Calculated properties

Task: estimate the r2SCAN+rVV10 result for AgCdScI6 in P312.
Answer: calculated electronic band gap 1.31 eV